DFT results

1. AlRu (Pm-3m), free-standing 1.2 nm diameter [110] nanowire, wire stoichiometry Al<sub>18</sub>Ru<sub>18</sub>, 36 atoms in the 1D unit cell: RPBE on rescaled r²SCAN geometries (remark: functionals differ widely on its moments) g(E<sub>F</sub>), electronic density of states per atom at the Fermi level 0.970 states/(eV atom)
2. amorphous InGaZnO<sub>4</sub> cooled from the melt at 3 K/ps, O atom (bonded to 1 In, 1 Ga and 2 Zn; to 1 In, 1 Ga and 1 Zn without the defect; 3.11 Å from the defect) at an O vacancy holding two H (charge 0; as two H on metals; the missing O was bonded to 1 In, 1 Ga and 1 Zn; nearest metals Zn at 2.1 Å, In at 2.1 Å, Zn at 2.7 Å, Ga at 3.0 Å and Ga at 3.1 Å): HSE06 on r²SCAN geometries (remark: such values missed their lab check; a learned potential made the glass) ¹⁷O quadrupole coupling constant (C_Q) 4.20 MHz
3. amorphous Si:H at 10 at.% H concentration (cell composition H<sub>12</sub>Si<sub>108</sub>), one HF molecule, at one cell's bottleneck, in a ring of 10 Si atoms, centred 2.02 Å from the nearest atom of the undisturbed glass, closest contact H to Si 2.22 Å, at the transition state: r²SCAN+rVV10 (remark: a learned potential made the glass; bonds of the glass change; for the intact gas, which may also react with the glass; another electronic state may be lower; one of the path's saddles is unconfirmed, so the barrier may be too low) highest harmonic normal-mode frequency of the gas species with the glass network fixed 3090 1/cm, 2nd highest harmonic eigenfrequency of the guest with the glass immobilised 430 1/cm, 3rd highest harmonic eigenfrequency of the guest with the glass immobilised 290 1/cm, rigid-host harmonic frequency ω of guest mode 4 (in descending order of frequency) 200 1/cm, rigid-host harmonic frequency ω of guest mode 5 (in descending order of frequency) 160 1/cm
4. amorphous In-Zn oxide (In:Zn = 1:3), Zn atom (bonded to 4 O; 3.26 Å from the defect) at interstitial H (charge -1; as H on metal; nearest metals Zn at 1.7 Å, Zn at 1.7 Å, Zn at 2.9 Å, In at 2.9 Å and Zn at 3.1 Å): HSE06 on r²SCAN geometries (remark: such values missed their lab check; a learned potential made the glass; usually not the lowest form at this charge) zinc-67 quadrupolar coupling C_Q -13.9 MHz
5. NiSi(010) surface step SiH<sub>2</sub>I(ad) → SiHI(ad) + H(ad) (Ni/Si-terminated, cell edges b < a < c): r²SCAN+rVV10//rev-vdW-DF2 (remark: not checked against measurements) energy of reaction with all species adsorbed separately -0.87 eV
6. dried amorphous SiO<sub>2</sub> surface exposing strained Si sites (free OH density 1.4 nm⁻²), reaction O-H* + GeH4 → O-GeH3* + H2, slab cell with a surface area of 1.45 nm²: r²SCAN+rVV10 (remark: one patch of a glass that a learned potential made; the slab has a lower form) H-H separation at the saddle point (bond formed in the reaction) 0.89 Å, d<sub>TS</sub>(Ge–O) of the bond formed in the reaction 2.24 Å, d<sub>TS</sub>(O–H) of the bond cleaved in the reaction 1.38 Å, d<sub>TS</sub>(Ge–H) of the bond cleaved in the reaction 1.89 Å, lower limit of the transition-state imaginary frequency 1056 1/cm
7. clean W(110) surface, (cyclopentadienyl)tris(dimethylamido)hafnium adsorbed on a full inhibitor layer of N,N-dimethylaniline (bound by PhNMe2 → C8H10N* + ½ H2; 2.0 per nm²), slab cell with a surface area of 1.48 nm²: r²SCAN+rVV10 interatomic distance of the closest molecule–inhibitor hydrogen–hydrogen pair 2.13 Å, z(Hf, precursor) − z(top heavy atom, undisturbed layer) 3.3 Å, Bader net charge of the adsorbate -0.01 e
8. NH<sub>2</sub>/NH-terminated β-Si<sub>3</sub>N<sub>4</sub>(0001) (6.0 NH<sub>2</sub> nm⁻², 6.0 NH nm⁻²), band of the antisymmetric N-H stretch of hydrogen-bonded NH2 bonded to Si (one mode per cell) at the reacting site after the step N-H* + Hf(NEtMe)4 → N-Hf(NEtMe)3* + HNEtMe, A<sub>cell</sub> = 1.5 nm²: GGA-PBEsol (remark: such values missed their lab check in r2SCAN+rVV10; the product may have lower forms) harmonic vibrational wavenumber ν̃ 3448 1/cm
9. the gas-phase dissociative ionization e⁻ + ReO2(NH2) → ReO(NH2)⁺ + O + 2 e⁻: PBE0-D3(BJ)//ωB97X-D3(BJ) (remark: not checked against measurements) thermodynamic threshold energy at 0 K 14.94 eV
10. amorphous In-Ga mixed oxide with a molar In-to-Ga ratio of 3:1, In atom (with a share of the trapped electrons; neighbours O at 2.11, 2.15 and 2.17 Å; nearest metal In at 2.71 Å; 2.01 Å from the defect) at an O vacancy holding one H (charge -1; as H on metal; the missing O was bonded to 2 In and 1 Ga; nearest metals In at 2.0 Å, In at 2.0 Å, In at 3.4 Å, In at 3.4 Å and In at 3.5 Å): HSE06 on r²SCAN geometries (remark: such values missed their lab check, which had only other elements; a learned potential made the glass; metals trap two of the electrons, and in HSE06 such forms are almost never as stable as charge +1) quadrupole coupling constant C_Q of ¹¹⁵In -498 MHz, electric-field-gradient (EFG) asymmetry η 0.05
11. MoO2Cl2 adsorbed on Mo(321) precovered with 7.2 CH3 per nm², 1.11 nm² cell: r²SCAN+rVV10//rev-vdW-DF2 (remark: the same calculation in rev-vdW-DF2 missed its lab check on clean surfaces; the layer rearranges into a higher form than its reference, and a lower one may exist; an adsorbed state may be short-lived; it may split as it lands; the search may have missed a lower arrangement of the layer) adsorption energy difference from the bare surface (positive if weaker) 2.59 eV
12. clean wurtzite ZnO(10-10) surface, reaction ZnCl2(DME)* + 2 H* (on O) → Zn vacancy holding 2 H + ZnCl2(DME)(g) (DME = 1,2-dimethoxyethane) at a top Zn atom (originally bonded to 3 O), A = 1.34 nm² per surface cell: r²SCAN+rVV10 (remark: not checked against measurements; a state may be metastable) E<sub>des</sub> of the etch product 3.25 eV